Computed values

formula  space group  functional  remark  Si3N4–Ge3N4 mixing energy (P31c endmembers as reference) [meV/atom]
Si3Ge3N8  Cc  GAM  doubtful: it includes the strain energy of another functional's geometry  4.911